First-principles data

Compound  Space group  System  Functional  Remark  Work function [eV]
CoNiZnGe (cobalt nickel zinc germanide)  F$\bar{4}$3m  (110)-oriented surface, 8.1 Å thick film  r2SCAN+rVV10  -  4.8
Ta-Pd-Au compound TaPd$_2$Au$_6$  C2/m  (001)-oriented surface, 12.2 Å thick film  r2SCAN meta-GGA  -  4.9
TiVO4  I41md  (100) surface, 9.7 Å film  DFT (PBEsol)  -  5.4
Sr-Zn-Sn compound SrZn$_2$Sn$_2$  P2$_1$/m  (100)-oriented surface, 14.0 Å thick film  r2SCAN meta-GGA  -  3.7
ScNi2Cu4  I4/mmm  (101) surface, 7.4 Å film  DFT (PBEsol)  -  4.8
Zr-Ru-In compound Zr$_6$RuIn  R$\bar{3}$  (10$\bar{1}$0)-oriented surface, 11.7 Å thick film  GAM  -  3.5
Ni-Au-Cu compound Ni$_2$AuCu$_8$  C2/m  (001)-oriented surface, 5.5 Å thick film  vdW-DF3-opt1  -  4.8
Sr-Ca-Pd compound SrCa$_2$Pd$_2$  P4/mbm  (100)-oriented surface, 7.9 Å thick film  r2SCAN meta-GGA  -  2.4
(100) CSi$_2$ surface  I$\bar{4}$m2  6.5 Å thick film  r2SCAN meta-GGA  doubtful: the k-mesh, or the interpolation on it, may be too coarse  4.6
ZrFeSb (zirconium iron antimonide)  P6$_3$mc  (11$\bar{2}$0)-oriented surface, 10.8 Å thick film  r2SCAN+rVV10  -  4.0
Pt2Ni  I41/amd  (001) surface, 11.4 Å film  r2SCAN+rVV10  -  5.5
Ti-Ta compound TiTa$_5$  P2$_1$/m  (001)-oriented surface, 16.0 Å thick film  HISS  -  3.9
Nb-W compound Nb$_5$W$_4$  I4/mmm  (110)-oriented surface, 13.7 Å thick film  r2SCAN+SOC  -  4.6
Ag-Cu-Al compound AgCu$_4$Al$_2$  -  thin (100)-oriented layer, film thickness ~8 Å, plane indexed on the ordered lattice, Rh replacing the outermost Ag atoms  DFT (PBEsol)  -  4.4
(100) ordered W$_{0.75}$Mo$_{0.25}$ surface  P4/nmm  9.4 Å thick film  WC  -  3.6
FeCo3  R-3m  (11-20) surface, 3.7 Å film  r2SCAN meta-GGA  -  4.1